| Crystal | Space group | Functional | Result |
|---|---|---|---|
| La2V2C3 | C2/m | DFT (r2SCAN) | mean distance d_avg of the 4 nearest atoms from the V site 2.000 Å |
| CsPdBr3 | P63/mmc | PBEsol+DMFT | maximum PM-phase persistent d-shell moment 1.219 μB; largest instantaneous d-electron local moment 1.394 μB |